Relaxed structures from a DFT study of these cases:
- an N vacancy with added H near the interface of Si3N4 on the polar faces of Al0.25Ga0.75N
- an N vacancy near the interface of Si3N4 on the polar faces of Al0.25Ga0.75N

They can include metastable forms and reference structures, such as a clean host or a free molecule. Learned potentials proposed many of the starting structures, and made any amorphous part.

A periodic cell (Al20Ga55H22N145Si50, charge +2), relaxed in r2SCAN:
292
Lattice="11.4786 0 0 -0.4415 11.4701 0 -0.3003 -0.2072 23.7841" pbc="T T T"
H 7.293 10.313 0.025
N 10.208 1.193 0.478
N 0.053 6.625 0.541
N 9.184 4.402 0.683
N 7.003 1.973 0.786
N 3.846 2.709 0.843
N 0.76 3.516 0.846
N 6.101 5.02 0.772
N 10.576 9.675 0.828
N 4.32 11.072 0.79
N 1.649 0.411 0.948
N 3.113 5.8 0.947
N 8.317 7.365 0.925
N 5.256 8.036 0.92
N 2.139 8.893 0.85
N 7.483 10.415 1.011
Ga 8.751 2.493 1.253
Ga 10.151 7.854 1.34
Al 9.263 10.961 1.323
Ga 6.554 0.272 1.436
Ga 3.371 0.887 1.449
Al 0.417 1.671 1.363
Ga 5.703 3.181 1.408
Ga 10.961 4.866 1.409
Ga 1.804 7.044 1.382
Al 0.853 10.183 1.421
Ga 2.592 4.093 1.466
Ga 7.847 5.568 1.453
Al 4.774 6.264 1.459
Ga 3.914 9.322 1.509
Ga 7 8.626 1.552
N 9.241 10.932 3.241
N 0.37 1.749 3.28
N 8.804 2.511 3.261
N 10.976 4.842 3.32
N 10.116 7.838 3.301
N 0.873 10.072 3.333
N 6.543 0.201 3.382
N 3.503 0.95 3.394
N 5.676 3.317 3.365
N 2.587 4.052 3.413
N 7.838 5.543 3.376
N 4.836 6.324 3.382
N 1.747 7.108 3.38
N 3.909 9.315 3.434
N 6.962 8.609 3.461
Ga 1.696 0.44 3.926
Ga 10.11 1.236 3.948
Ga 7.011 2.009 3.936
Al 3.053 5.826 3.931
Ga 10.56 9.645 3.936
Ga 3.915 2.75 3.99
Ga 0.816 3.514 3.97
Ga 9.214 4.283 3.959
Al 6.101 5.052 3.98
Ga -0.02 6.605 3.998
Ga 8.346 7.338 3.982
Al 5.23 8.074 4.021
Al 2.148 8.852 4.005
Ga 7.471 10.428 3.977
Ga 4.358 11.139 4.039
N 1.704 0.455 5.905
N 10.11 1.221 5.906
N 7.002 1.955 5.911
N 3.909 2.749 5.936
N 0.786 3.542 5.931
N 9.265 4.298 5.917
N 6.123 5.04 5.87
N 3.009 5.843 5.862
N 8.351 7.356 5.925
N 5.207 8.127 5.906
N 2.173 8.85 5.915
N 10.549 9.646 5.894
N 7.439 10.45 5.936
N -0.02 6.556 5.956
N 4.383 11.127 5.995
Al 6.562 0.211 6.529
Ga 8.775 2.495 6.514
Ga 5.683 3.255 6.532
Ga 2.582 4.047 6.519
Al 10.996 4.801 6.529
Ga 7.888 5.557 6.504
Ga 4.787 6.316 6.514
Al 1.729 7.092 6.5
Ga 10.127 7.87 6.535
Ga 6.994 8.638 6.509
Al 3.906 9.364 6.523
Ga 3.466 0.963 6.558
Ga 0.397 1.735 6.558
Ga 0.839 10.143 6.557
Ga 9.228 10.91 6.55
N 6.553 0.215 8.439
N 11.007 4.795 8.439
N 1.729 7.093 8.403
N 3.935 9.328 8.421
N 3.433 1.002 8.529
N 0.43 1.7 8.538
N 8.773 2.497 8.464
N 5.646 3.282 8.499
N 2.625 4.004 8.488
N 7.844 5.558 8.455
N 4.839 6.312 8.481
N 10.119 7.909 8.491
N 6.967 8.619 8.467
N 9.233 10.906 8.518
N 0.847 10.189 8.552
Ga 9.213 4.304 9.021
Al 6.118 5.031 9.043
Ga -0.038 6.608 9.041
Ga 8.34 7.362 9.028
Al 5.237 8.085 9.015
Ga 4.324 11.141 9.045
Ga 10.104 1.232 9.11
Ga 6.995 1.997 9.086
Al 3.912 2.756 9.095
Ga 0.859 3.513 9.123
Ga 3.036 5.809 9.076
Ga 2.166 8.86 9.099
Ga 7.442 10.409 9.078
Al 1.731 0.459 9.164
Ga 10.563 9.672 9.211
N 6.139 5.005 10.948
N 5.225 8.084 10.91
N 3.915 2.769 11.006
N 9.209 4.308 10.957
N 2.978 5.84 11.034
N -0.026 6.65 10.995
N 8.374 7.383 10.968
N 7.445 10.413 11.048
N 4.276 11.061 10.994
N 1.706 0.465 11.105
N 10.087 1.291 11.064
N 7.053 1.981 11.069
N 0.835 3.494 11.137
N 2.192 8.813 11.086
N 10.555 9.719 11.311
Ga 10.983 4.847 11.502
Ga 7.873 5.605 11.545
Ga 4.794 6.274 11.545
Ga 6.988 8.606 11.536
Ga 6.479 0.17 11.576
Al 8.799 2.572 11.573
Ga 5.684 3.231 11.623
Al 1.69 7.071 11.633
Al 3.95 9.284 11.554
Ga 3.503 0.978 11.694
Al 0.365 1.712 11.66
Ga 10.101 7.874 11.741
Ga 2.618 4.058 11.773
Ga 0.955 10.139 11.836
Ga 9.132 11.035 11.766
H 0.248 1.524 13.242
H 3.838 1.161 13.299
N 6.087 -0.02 13.406
N 8.958 2.951 13.386
N 10.807 5.211 13.444
N 6.973 8.293 13.436
N 8.124 5.783 13.482
N 5.01 6.123 13.458
N 1.438 7.167 13.536
N 4.088 8.74 13.536
N 5.575 3.156 13.717
N 2.957 4.299 13.657
N 9.022 0.003 13.806
N 1.584 9.873 13.795
H -0.002 4.543 13.891
Si 9.173 4.555 13.936
H 4.328 9.69 13.882
H 6.548 3.384 13.951
Si 8.339 7.397 13.981
Si 5.486 7.628 14.035
Si -0.152 6.801 14.094
Si 4.565 4.658 14.209
Si 2.422 8.427 14.189
H 0.456 2.66 14.279
Si 5.555 1.331 14.396
H 9.317 10.982 14.359
Si 6.95 11.202 14.47
Si 8.829 1.725 14.564
N 0.554 3.409 14.985
N 7.238 1.395 15.111
Si 2.184 3.898 15.108
Si 0.906 10.606 15.114
N 1.519 0.8 15.391
N 10.685 10.617 15.532
N 9.22 4.326 15.601
N 8.526 7.918 15.643
N 3.363 2.732 15.7
N 5.711 7.657 15.748
N 4.645 0.454 15.754
N 10.097 1.826 15.764
N -0.364 6.81 15.836
N 6.588 10.186 15.769
N 4.715 4.824 15.949
N 2.807 7.967 15.939
Si 10.622 3.442 16.023
H 2.293 7.075 15.991
Si -0.11 0.788 16.142
Si 3.02 1.172 16.146
H 9.062 5.109 16.221
N 1.965 5.289 16.25
Si 7.058 8.615 16.273
Si 9.825 7.596 16.743
N 1.307 9.975 16.744
Si 4.551 3.316 16.827
Si 4.409 7.903 16.769
Si 5.279 10.884 16.757
H 6.436 2.049 16.92
Si 0.484 5.717 17.03
Si 3.467 5.342 17.086
Si -0.35 10.185 17.161
N 4.218 9.557 17.3
N 11.086 4.193 17.462
N 5.702 2.344 17.57
Si 2.524 9.216 17.559
H 6.825 6.028 17.668
N 2.599 1.326 17.794
N 10.309 8.908 17.795
N -0.13 0.299 17.861
N 9.407 6.426 17.908
N 4.029 6.697 17.943
N 6.837 0.105 18.026
N 7.095 8.761 17.986
N 3.497 3.963 18.051
H 2.002 0.609 18.18
N 0.612 6.751 18.427
H 8.736 2.129 18.545
Si 7.935 5.978 18.634
Si 7.374 10.357 18.733
Si 2.68 2.697 18.809
Si 10.067 3.87 18.917
Si 5.898 1.27 19.017
N 9.659 2.193 18.966
N 8.368 4.42 19.188
Si 10.569 6.506 19.218
N 2.114 8.847 19.226
Si 10.372 0.674 19.29
N 8.982 10.665 19.351
Si 10.109 9.289 19.508
Si 6.514 8.116 19.57
Si 4.28 6.266 19.696
N 4.971 -0.094 19.804
N 1.311 3.011 19.83
Si 1.602 7.252 19.815
N 10.946 4.972 19.916
N 3.848 2.27 19.964
N 5.424 4.893 20.002
N 2.569 5.849 20.121
N 7.508 6.848 20.083
N 4.898 7.918 20.104
N 6.415 2.469 20.223
N 9.899 7.756 20.159
N 6.648 9.742 20.168
Si 7.125 4.036 20.298
N 2.145 0.31 20.38
Si 1.131 4.635 20.481
N -0.031 9.88 20.465
Si 1.714 10.063 20.487
Si 4.907 3.359 20.616
Si 3.783 0.72 20.667
Si 4.79 9.728 20.673
Si 1.13 1.585 20.929
N 10.992 0.923 21.001
H -0.396 10.697 20.976
Si 8.702 7.355 21.326
N 0.706 7.357 21.409
H 0.162 8.219 21.372
N 3.144 9.868 21.55
Si 7.272 10.084 21.776
N 8.374 0.271 22.016
N 7.355 4.317 22.031
N 0.779 4.819 22.184
N 9.557 6.016 22.21
N 8.215 8.733 22.163
N 4.088 0.933 22.337
N 4.514 3.64 22.265
N 5.54 10.137 22.261
H 7.572 0.81 22.366
Si 9.81 1.246 22.393
N 1.678 2.289 22.404
N 10.117 3.026 22.378
H 5.476 6.129 22.39
Si -0.156 6.231 22.515
Si 8.965 4.393 22.696
Si 5.771 4.743 22.808
Si 4.065 10.821 22.832
Si 3.435 2.404 22.911
Si 0.378 3.341 22.911
H 1.918 8.668 23.613
H 10.23 9.447 23.587
H 7.957 7.313 23.698
H 4.984 7.888 23.683

A periodic cell (Al20Ga55H22N145Si50, charge +1, net moment 1 μB), relaxed in r2SCAN:
292
Lattice="11.4786 0 0 -0.4415 11.4701 0 -0.3003 -0.2072 23.7841" pbc="T T T"
H 7.286 10.316 0.019
N 10.207 1.192 0.476
N 0.052 6.623 0.54
N 9.184 4.401 0.68
N 7.002 1.972 0.781
N 3.845 2.707 0.839
N 0.76 3.514 0.843
N 6.101 5.019 0.769
N 2.135 8.892 0.846
N 10.573 9.674 0.823
N 4.32 11.069 0.784
N 1.647 0.409 0.944
N 3.11 5.798 0.941
N 8.315 7.365 0.918
N 5.253 8.034 0.915
N 7.48 10.415 1.004
Ga 8.75 2.492 1.251
Ga 10.149 7.852 1.337
Al 9.26 10.96 1.319
Ga 6.552 0.272 1.434
Ga 3.369 0.885 1.445
Al 0.416 1.67 1.363
Ga 5.702 3.18 1.405
Ga 10.961 4.864 1.406
Ga 1.802 7.042 1.381
Al 0.849 10.182 1.42
Ga 2.59 4.092 1.464
Ga 7.847 5.567 1.45
Al 4.771 6.262 1.455
Ga 6.997 8.626 1.547
Ga 3.91 9.321 1.505
N 9.236 10.932 3.236
N 0.366 1.749 3.278
N 8.799 2.511 3.258
N 10.972 4.841 3.316
N 10.111 7.838 3.296
N 0.868 10.072 3.33
N 6.537 0.201 3.378
N 3.497 0.949 3.389
N 5.67 3.316 3.36
N 2.582 4.053 3.41
N 7.834 5.542 3.371
N 4.83 6.323 3.377
N 1.742 7.108 3.376
N 3.902 9.315 3.429
N 6.956 8.609 3.455
Ga 1.69 0.439 3.93
Ga 10.105 1.235 3.95
Ga 7.006 2.01 3.938
Al 3.046 5.826 3.934
Ga 10.554 9.644 3.937
Ga 3.91 2.75 3.991
Ga 0.81 3.514 3.973
Ga 9.211 4.283 3.96
Al 6.095 5.052 3.977
Ga -0.026 6.605 3.998
Ga 8.341 7.338 3.982
Al 5.224 8.073 4.019
Al 2.14 8.851 4.006
Ga 7.466 10.429 3.977
Ga 4.352 11.139 4.038
N 1.695 0.454 5.905
N 10.102 1.221 5.904
N 6.995 1.957 5.907
N 3.9 2.748 5.934
N 0.776 3.544 5.93
N 9.261 4.298 5.912
N 6.113 5.04 5.863
N 2.998 5.844 5.861
N -0.028 6.557 5.95
N 8.342 7.357 5.918
N 5.196 8.127 5.899
N 2.163 8.849 5.913
N 10.54 9.647 5.89
N 7.432 10.453 5.93
N 4.374 11.127 5.99
Al 6.554 0.212 6.532
Ga 8.769 2.497 6.517
Ga 5.675 3.257 6.536
Ga 2.573 4.048 6.524
Al 10.989 4.807 6.538
Ga 7.879 5.556 6.504
Ga 4.778 6.316 6.516
Al 1.716 7.092 6.51
Ga 10.118 7.87 6.543
Ga 6.984 8.64 6.508
Al 3.896 9.364 6.524
Ga 3.456 0.962 6.563
Ga 0.388 1.737 6.565
Ga 0.827 10.141 6.568
Ga 9.221 10.909 6.559
N 6.541 0.218 8.437
N 10.998 4.806 8.442
N 7.831 5.553 8.441
N 1.711 7.094 8.409
N 3.92 9.331 8.416
N 3.421 1.001 8.529
N 0.419 1.704 8.539
N 8.765 2.5 8.462
N 5.635 3.283 8.497
N 2.614 4.004 8.486
N 4.828 6.312 8.475
N 10.105 7.91 8.484
N 6.949 8.625 8.454
N 9.225 10.905 8.52
N 0.831 10.187 8.556
Ga 9.205 4.311 9.03
Al 6.11 5.034 9.049
Ga 8.324 7.362 9.03
Al 5.223 8.087 9.015
Ga 10.092 1.233 9.119
Ga 6.988 2 9.09
Al 3.901 2.756 9.099
Ga 0.845 3.521 9.134
Ga 3.022 5.811 9.082
Ga -0.06 6.623 9.088
Ga 2.153 8.859 9.11
Ga 7.431 10.409 9.08
Ga 4.313 11.14 9.052
Al 1.716 0.457 9.171
Ga 10.546 9.66 9.243
N 6.129 5.005 10.949
N 8.337 7.387 10.933
N 5.198 8.085 10.901
N 3.905 2.767 11.004
N 9.203 4.317 10.956
N 2.969 5.837 11.03
N -0.053 6.683 11.033
N 7.43 10.419 11.042
N 4.266 11.062 10.997
N 1.69 0.464 11.105
N 10.073 1.301 11.068
N 7.046 1.987 11.068
N 0.824 3.501 11.138
N 2.182 8.815 11.09
N 10.54 9.726 11.312
Ga 10.974 4.874 11.522
Ga 4.783 6.275 11.548
Ga 6.967 8.605 11.533
Ga 6.47 0.175 11.576
Al 8.791 2.59 11.584
Ga 5.674 3.234 11.619
Ga 7.869 5.625 11.557
Al 3.937 9.284 11.564
Ga 3.486 0.976 11.702
Al 0.353 1.718 11.661
Al 1.683 7.069 11.653
Ga 2.608 4.059 11.776
Ga 0.933 10.13 11.838
Ga 9.122 11.034 11.765
Ga 10.019 7.915 11.919
H 0.24 1.533 13.245
H 3.788 1.146 13.296
N 6.088 0.003 13.409
N 8.941 2.982 13.395
N 6.9 8.331 13.428
N 10.836 5.204 13.459
N 8.146 5.84 13.475
N 4.998 6.116 13.46
N 4.085 8.747 13.549
N 1.563 7.097 13.561
N 5.581 3.152 13.718
N 2.964 4.268 13.661
N 9.02 0.02 13.799
N 1.568 9.844 13.798
H 6.557 3.386 13.936
H 0.011 4.521 13.884
Si 9.175 4.606 13.939
Si 8.382 7.528 13.856
H 4.342 9.692 13.893
Si 5.473 7.623 14.039
Si -0.079 6.827 14.089
Si 4.567 4.651 14.209
Si 2.44 8.412 14.19
H 0.467 2.655 14.294
H 9.316 10.997 14.348
Si 5.578 1.344 14.414
Si 6.954 11.202 14.465
Si 8.829 1.744 14.561
N 0.571 3.388 15.014
N 7.245 1.396 15.127
Si 2.195 3.889 15.117
Si 0.906 10.597 15.11
N 1.532 0.793 15.386
N 10.686 10.629 15.53
N 9.226 4.342 15.605
N 8.56 7.947 15.596
N 3.379 2.725 15.711
N 4.658 0.453 15.76
N 10.097 1.833 15.763
N 5.721 7.65 15.753
N 6.597 10.184 15.766
N -0.32 6.786 15.856
Si 10.623 3.45 16.022
N 4.729 4.815 15.952
H 2.3 7.086 16.018
N 2.815 7.977 15.977
Si -0.102 0.798 16.132
Si 3.03 1.164 16.147
H 9.083 5.129 16.224
Si 7.088 8.604 16.244
N 1.985 5.275 16.264
Si 9.844 7.591 16.702
N 1.31 9.982 16.745
Si 4.566 3.31 16.831
Si 4.434 7.903 16.784
Si 5.291 10.875 16.754
H 6.449 2.041 16.919
Si 0.499 5.71 17.033
Si 3.486 5.336 17.089
Si -0.348 10.19 17.154
N 4.231 9.558 17.31
N -0.388 4.185 17.471
Si 2.529 9.202 17.538
N 5.721 2.341 17.575
H 6.828 6.026 17.663
N 2.606 1.323 17.797
N 10.322 8.902 17.784
N -0.126 0.306 17.857
N 9.412 6.435 17.893
N 6.854 0.101 18.024
N 4.052 6.687 17.952
N 7.109 8.755 17.972
N 3.518 3.959 18.06
H 2.005 0.608 18.18
N 0.626 6.739 18.441
H 8.752 2.123 18.514
Si 7.946 5.981 18.619
Si 7.389 10.347 18.721
Si 2.687 2.697 18.808
Si 10.071 3.867 18.915
Si 5.923 1.264 19.013
N 9.655 2.189 18.977
N 8.372 4.422 19.181
Si 10.573 6.504 19.204
N 2.125 8.841 19.218
Si 10.377 0.671 19.284
N 8.994 10.658 19.347
Si 10.123 9.281 19.49
Si 6.524 8.113 19.554
Si 4.289 6.264 19.698
N 4.985 -0.088 19.804
N 1.312 3.01 19.827
Si 1.61 7.25 19.817
N 10.942 4.971 19.919
N 3.839 2.276 19.98
N 5.433 4.892 20.01
N 2.58 5.848 20.131
N 7.517 6.846 20.074
N 4.91 7.917 20.104
N 6.42 2.47 20.223
N 9.91 7.753 20.155
N 6.657 9.738 20.158
Si 7.128 4.041 20.291
N 2.154 0.307 20.379
Si 1.131 4.635 20.476
N -0.02 9.875 20.453
Si 1.725 10.058 20.472
Si 4.912 3.356 20.616
Si 3.791 0.72 20.664
Si 4.801 9.726 20.665
Si 1.137 1.583 20.924
N 10.999 0.92 20.999
H -0.387 10.689 20.967
Si 8.709 7.353 21.315
N 0.715 7.359 21.419
H 0.169 8.22 21.376
N 3.155 9.866 21.542
Si 7.28 10.079 21.765
N 8.382 0.267 22.01
N 7.36 4.318 22.028
N 0.781 4.817 22.183
N 9.56 6.016 22.208
N 8.222 8.729 22.159
N 4.093 0.93 22.337
N 4.522 3.636 22.267
N 5.55 10.136 22.255
H 7.578 0.804 22.36
Si 9.816 1.244 22.386
N 1.682 2.287 22.401
N 10.12 3.024 22.376
H 5.481 6.129 22.39
Si -0.153 6.23 22.512
Si 8.969 4.393 22.692
Si 5.776 4.742 22.804
Si 4.071 10.817 22.825
Si 3.439 2.402 22.907
Si 0.381 3.339 22.907
H 1.912 8.665 23.609
H 10.225 9.446 23.583
H 7.957 7.313 23.691
H 4.98 7.885 23.678

A periodic cell (Al20Ga55H22N145Si50, charge +2), relaxed in r2SCAN:
292
Lattice="11.4786 0 0 -0.4415 11.4701 0 -0.3003 -0.2072 23.7841" pbc="T T T"
H 7.297 10.302 0.023
N 10.213 1.192 0.478
N 0.058 6.624 0.543
N 9.191 4.4 0.685
N 7.008 1.972 0.791
N 3.85 2.706 0.84
N 0.766 3.514 0.844
N 6.107 5.018 0.774
N 2.142 8.89 0.848
N 10.579 9.672 0.827
N 4.323 11.07 0.778
N 8.321 7.361 0.926
N 5.261 8.033 0.92
N 1.653 0.408 0.953
N 3.117 5.796 0.956
N 7.486 10.412 1.009
Ga 8.758 2.49 1.246
Ga 10.157 7.85 1.337
Al 9.267 10.959 1.317
Ga 6.555 0.267 1.426
Ga 3.377 0.884 1.441
Al 0.421 1.67 1.359
Ga 5.706 3.18 1.403
Ga 10.968 4.864 1.405
Ga 1.808 7.041 1.379
Al 0.856 10.179 1.418
Ga 2.596 4.088 1.462
Ga 7.853 5.563 1.452
Al 4.78 6.261 1.457
Ga 7.004 8.623 1.549
Ga 3.918 9.322 1.5
N 9.245 10.928 3.239
N 0.374 1.746 3.28
N 8.809 2.506 3.262
N 10.981 4.837 3.321
N 10.119 7.833 3.302
N 0.877 10.067 3.333
N 6.545 0.195 3.378
N 3.507 0.944 3.391
N 5.679 3.312 3.365
N 2.591 4.046 3.414
N 7.843 5.537 3.38
N 4.841 6.319 3.384
N 1.751 7.104 3.382
N 3.912 9.311 3.43
N 6.966 8.603 3.462
Ga 1.7 0.435 3.918
Ga 10.115 1.231 3.944
Ga 7.015 2.003 3.927
Al 3.057 5.82 3.925
Ga 10.564 9.64 3.931
Ga 3.919 2.743 3.987
Ga 0.821 3.508 3.968
Ga 9.22 4.277 3.956
Al 6.105 5.046 3.978
Ga -0.015 6.6 3.995
Ga 8.35 7.333 3.98
Al 5.233 8.069 4.016
Al 2.152 8.847 4.002
Ga 7.474 10.425 3.97
Ga 4.361 11.134 4.034
N 1.708 0.447 5.903
N 10.115 1.214 5.906
N 7.005 1.946 5.908
N 3.91 2.74 5.937
N 0.791 3.534 5.934
N 9.271 4.29 5.919
N 6.125 5.032 5.872
N 3.012 5.836 5.862
N 8.354 7.349 5.929
N 5.208 8.12 5.904
N 2.177 8.842 5.915
N 10.553 9.64 5.893
N 7.442 10.445 5.933
N -0.015 6.549 5.957
N 4.385 11.119 5.994
Al 6.564 0.202 6.525
Ga 8.778 2.484 6.506
Ga 5.685 3.243 6.525
Ga 2.587 4.041 6.518
Al 11.003 4.794 6.526
Ga 7.891 5.547 6.496
Ga 4.788 6.31 6.51
Al 1.735 7.085 6.5
Ga 10.133 7.865 6.528
Ga 6.993 8.635 6.5
Al 3.908 9.357 6.522
Ga 9.231 10.903 6.545
Ga 3.468 0.952 6.558
Ga 0.403 1.726 6.556
Ga 0.844 10.136 6.553
N 6.553 0.203 8.439
N 11.016 4.788 8.441
N 1.734 7.084 8.408
N 3.935 9.318 8.421
N 3.435 0.989 8.534
N 0.436 1.69 8.543
N 8.776 2.483 8.461
N 5.647 3.267 8.495
N 2.631 3.998 8.493
N 7.848 5.545 8.456
N 4.842 6.303 8.481
N 10.125 7.903 8.49
N 6.963 8.615 8.462
N 9.236 10.897 8.516
N 0.852 10.179 8.552
Ga 9.225 4.286 8.999
Al 6.114 5.015 9.026
Ga -0.031 6.603 9.039
Ga 8.339 7.361 8.994
Al 5.235 8.077 9.016
Ga 10.109 1.221 9.108
Ga 6.996 1.983 9.082
Al 3.914 2.742 9.094
Ga 0.868 3.501 9.121
Ga 3.041 5.803 9.085
Ga 2.169 8.852 9.11
Ga 7.445 10.404 9.075
Ga 4.324 11.126 9.052
Al 1.735 0.444 9.173
Ga 10.571 9.671 9.207
N 9.225 4.291 10.95
N 6.147 4.981 10.938
N 8.364 7.374 10.94
N 5.223 8.071 10.915
N 3.915 2.754 11.006
N -0.028 6.65 11.005
N 7.449 10.403 11.045
N 4.275 11.038 11.003
N 1.705 0.443 11.118
N 10.088 1.282 11.063
N 7.056 1.965 11.066
N 0.841 3.486 11.143
N 2.99 5.837 11.052
N 2.191 8.8 11.092
N 10.559 9.715 11.317
Ga 7.893 5.59 11.429
Ga 10.997 4.841 11.49
Ga 6.979 8.601 11.529
Ga 6.477 0.152 11.582
Al 8.797 2.554 11.566
Ga 5.683 3.204 11.621
Ga 4.813 6.261 11.551
Al 3.943 9.261 11.59
Ga 3.502 0.957 11.701
Al 0.368 1.697 11.663
Al 1.694 7.07 11.654
Ga 10.082 7.881 11.692
Ga 2.627 4.048 11.779
Ga 9.133 11.028 11.772
Ga 0.969 10.115 11.884
H 0.227 1.519 13.242
H 3.827 1.14 13.302
N 6.088 -0.036 13.41
N 8.938 2.945 13.384
N 10.76 5.223 13.44
N 6.992 8.283 13.426
N 8.095 5.792 13.487
N 5.147 6.069 13.464
N 1.423 7.147 13.553
N 4.079 8.672 13.554
N 5.57 3.129 13.712
N 2.963 4.318 13.655
N 9.025 -0.005 13.809
H 7.108 5.641 13.755
N 1.587 9.817 13.827
H -0.061 4.513 13.901
Si 9.179 4.523 13.948
Si 8.465 7.544 13.943
H 4.302 9.614 13.929
H 6.548 3.319 13.955
Si 5.504 7.626 14.055
Si 4.568 4.635 14.218
Si -0.086 6.725 14.169
H 0.439 2.66 14.264
Si 2.423 8.367 14.343
Si 5.543 1.303 14.411
H 9.325 10.982 14.369
Si 6.95 11.193 14.479
Si 8.827 1.709 14.571
N 0.531 3.438 14.938
N 7.237 1.39 15.107
Si 2.178 3.9 15.11
Si 0.916 10.608 15.119
N 1.517 0.815 15.368
N 10.688 10.623 15.534
N 9.207 4.331 15.608
N 8.553 7.952 15.638
N 3.364 2.735 15.691
N 4.643 0.444 15.763
N 10.102 1.834 15.755
N 5.737 7.65 15.757
N 6.594 10.184 15.777
N 4.723 4.826 15.94
N -0.371 6.802 15.855
Si 10.624 3.446 16.03
N 2.841 8.038 16.005
Si -0.106 0.791 16.139
Si 3.017 1.175 16.146
H 9.076 5.124 16.226
N 1.957 5.258 16.232
Si 7.07 8.617 16.284
Si 4.538 3.332 16.838
Si 9.832 7.613 16.761
Si 4.408 7.92 16.761
N 1.321 10.026 16.75
Si 5.277 10.868 16.785
H 6.426 2.06 16.916
Si 0.523 5.727 17.032
Si 3.456 5.39 17.054
Si -0.33 10.199 17.168
N 4.272 9.564 17.388
N 11.089 4.202 17.459
Si 2.537 9.162 17.471
N 5.694 2.352 17.569
H 6.828 6.034 17.673
N 2.595 1.356 17.788
N 10.335 8.915 17.8
N -0.133 0.315 17.856
N 9.407 6.434 17.909
N 4.076 6.693 17.947
N 6.866 0.119 18.024
N 3.489 3.998 18.041
N 7.132 8.762 17.991
H 2.073 0.607 18.217
N 0.618 6.745 18.43
H 8.725 2.136 18.583
Si 7.938 5.984 18.639
Si 7.393 10.363 18.734
Si 2.679 2.729 18.802
Si 10.072 3.875 18.92
Si 5.921 1.275 19.012
N 9.663 2.199 18.97
N 8.373 4.425 19.188
Si 10.576 6.507 19.219
N 2.118 8.842 19.189
Si 10.379 0.68 19.289
N 8.998 10.668 19.355
Si 10.125 9.294 19.512
Si 6.522 8.121 19.569
Si 4.294 6.27 19.681
N 4.99 -0.07 19.802
N 1.307 3.023 19.826
Si 1.619 7.263 19.804
N 10.947 4.976 19.921
N 3.835 2.295 19.969
N 5.438 4.896 20.009
N 2.578 5.854 20.12
N 7.516 6.853 20.088
N 4.912 7.92 20.112
N 6.421 2.475 20.221
N 9.908 7.761 20.159
N 6.657 9.749 20.163
Si 7.126 4.045 20.297
N 2.156 0.315 20.36
Si 1.734 10.061 20.444
Si 1.14 4.647 20.479
N -0.013 9.883 20.458
Si 4.912 3.365 20.615
Si 3.79 0.735 20.654
Si 4.797 9.733 20.657
Si 1.141 1.589 20.918
N 11.003 0.927 21
H -0.371 10.698 20.975
Si 8.709 7.361 21.325
N 0.715 7.36 21.409
H 0.178 8.226 21.373
N 3.154 9.872 21.527
Si 7.276 10.089 21.771
N 8.382 0.277 22.011
N 7.364 4.319 22.033
N 0.786 4.823 22.185
N 9.563 6.022 22.213
N 8.223 8.739 22.165
H 7.578 0.82 22.349
N 4.089 0.936 22.33
N 4.524 3.641 22.269
N 5.547 10.142 22.254
Si 9.819 1.249 22.385
N 1.685 2.291 22.399
N 10.124 3.029 22.379
H 5.485 6.133 22.396
Si -0.148 6.236 22.51
Si 8.973 4.396 22.694
Si 5.78 4.745 22.806
Si 4.068 10.821 22.815
Si 3.441 2.406 22.904
Si 0.385 3.342 22.905
H 1.918 8.664 23.61
H 10.231 9.442 23.586
H 7.962 7.307 23.699
H 4.991 7.883 23.683
